compound; symmetry; method; result
orthorhombic ScAlO₃(100) covered by fcc Ag(111), fit 3; -; r²SCAN+rVV10; "smallest cross-interface atomic separation 2.30 Å; interface dipole Δ 0.478 eV"
CaAgSi₂; #63; r²SCAN; calculated energy band gap 0.0 eV
2D heterostructure MoTe₂/PtSe₂; -; r²SCAN+rVV10; "E_bind 16.0 meV/Å^2; vdW gap width 3.68 Å; interface dipole Δ -0.162 eV"
413 MAX phase AlTi₄N₃(0001) covered by orthorhombic LaRh(010); -; r²SCAN+rVV10; "work of separation W_sep 2.77 J/m^2; smallest cross-interface atomic separation 2.47 Å; ΔΦ (LaRh relative to AlTi₄N₃) -2.07 eV"
GaAs/AlₓGa₁₋ₓAs (x = 0.75) interface on AlAs(001); -; HSE06 + SOC; "barrier height for electrons going from GaAs to Al₀.₇₅Ga₀.₂₅As 0.251 eV; barrier height for holes going from GaAs to Al₀.₇₅Ga₀.₂₅As 0.448 eV; calculated energy gap of GaAs 1.27 eV; calculated energy gap of Al₀.₇₅Ga₀.₂₅As 1.97 eV"
P-3m1 BaMg2P2(0001) on F-43m GaSb(111)A; -; r²SCAN+rVV10 with HSE06 band edges; "barrier height for holes going from BaMg₂P₂ to GaSb -1.29 eV; barrier height for electrons going from GaSb to BaMg₂P₂ -0.152 eV"
cubic BaMoO₃(110) covered by bcc Li(110); -; r²SCAN+rVV10; "work of separation W_sep 1.65 J/m^2; smallest cross-interface atomic separation 1.82 Å; ΔΦ (Li relative to BaMoO₃) -0.185 eV"
Fm-3m Mg2Ge(111) on R-3m YOF(0001); -; r²SCAN+rVV10 with HSE06 band edges; "barrier height for holes going from Mg₂Ge to YOF 5.63 eV; barrier height for electrons going from YOF to Mg₂Ge -0.604 eV"
cubic GaAs(111)A covered by hexagonal PrBr₃(101̄0), fit 2; -; r²SCAN+rVV10; "smallest cross-interface atomic separation 2.37 Å; interface dipole Δ -0.252 eV"
Sn(100) coating on rock salt-type TiC(001); -; r²SCAN+rVV10; "work of separation W_sep 1.56 J/m^2; W_adh (upper limit 2 × metal surface energy) 1.19 J/m^2; contact angle 0 °; interfacial spacing d 2.32 Å"
C2/m BaBiO3(111) on P-4m2 InGaSb2(112) [zincblende (110)]; -; r²SCAN+rVV10; "work of separation W_sep 1.47 J/m^2; smallest cross-interface atomic separation 1.83 Å; interface dipole Δ -0.527 eV"
cubic GaSb(100) on tetragonal Cu₂CdSiTe₄(001); -; r²SCAN+rVV10 with HSE06 band edges; "barrier height for holes going from GaSb to Cu₂CdSiTe₄ 1.14 eV; barrier height for electrons going from Cu₂CdSiTe₄ to GaSb 0.618 eV"